DFT results

When tetragonal GeSc2Se2Te2 [I-4m2, tetragonal] (-1.2% (001) biaxial strain) is calculated with PET-OMat-S (machine-learned potential), the V/N is 26.0 Å³ per atom.

We ran GFN1-xTB (tight binding) on orthorhombic Ag8S [Immm, orthorhombic] (relaxed from Immm) and found that its V/N is 20.2 Å³ per atom.

When tetragonal Sr2SbH [P4/mmm, tetragonal] is calculated with DFT (PBE), the V/N is 30.8 Å³ per atom.

When cubic RhCoCuAl [F-43m, cubic] is calculated with MACE-MPA-0 (machine-learned potential), the V/N is 12.6 Å³ per atom.